DFT results

| compound | symmetry | case | experimental value | theory | remark | net spin moment [Bohr magnetons per atom] |
|---|---|---|---|---|---|---|
| manganese dioxide | Pa-3, no. 205 | alternating spin-up and spin-down (001) planes | - | rSCAN | - | 0.00 |
| Sr3PbV2O9 | P-62c, no. 190 | - | - | DFT (r2SCAN) | - | 0.00 |
| NaCr4Mn3O12 | Im-3, no. 204 | - | - | PBE+U | - | 1.10 |
| WTi2VO8 | C222, no. 21 | uniaxial [010] strain of +2.4% | - | DFT (PBEsol) | - | 0.21 |
| silver cobalt oxide | P4/mmm, no. 123 | - | - | BLYP | not the ground state | 0.79 |
| manganese monosilicide | P2_13, no. 198 | lattice fixed to that of MnGe | unstrained MnSi (B20, P213): saturation moment per atom 0.2 μB (spontaneous moment per Mn; helimagnetic in zero field) | r²SCAN+rVV10 | - | 1.13 |
| CsMoIn2F6 | Fm-3m, no. 225 | - | - | DFT (PBEsol) | - | 0.30 |
| Eu2Pd2Ge | Fdd2 | - | - | PBE+U | - | 2.82 |
| MnFeNi2 | Pmmm, no. 47 | - | - | DFT-LDA | - | 0.00 |
| cubic GdNiSb | - | - | - | DFT (r2SCAN) | - | 2.33 |
| AuMn | Pm-3m, no. 221 | - | - | DFT (r2SCAN) | not the ground state | 2.16 |
| MnGa2Al | Fm-3m, no. 225 | - | - | DFT (PBE) | not the ground state | 0.94 |
| MoNiSi | F-43m | - | - | DFT (PBEsol) | - | 0.46 |
| VNb2TaO8 | P2/m | +2% uniaxial strain along [100] | - | BLYP | doubtful | 0.19 |
| Li2CoMnO4 | I-4m2, no. 119 | - | - | PW91 | - | 0.56 |
| LaBiFe2O6 | R32 | at 7.5 GPa | - | DFT (PBE) | - | 0.54 |